A neutral Bi-on-Ca antisite (site 2 of 2) in Ca2SnBiO6 in R3 (30-atom cell) was studied in DFT (r2SCAN), where its DOS within ~0.4 eV of EF equals 0.094 states/eV per atom.
Sr3MgIn2 in P2/m was studied in DFT (r2SCAN), where its DOS within ~0.4 eV of EF equals 0.637 states/eV per atom, its Hill-averaged shear modulus GH equals 17.52 GPa, its E_VRH equals 43.33 GPa, its Poisson's ratio (Hill) equals 0.237, its longitudinal sound velocity vl (polycrystalline) equals 3.490 km s⁻¹ and its transverse acoustic velocity vT in polycrystalline form equals 2.050 km s⁻¹.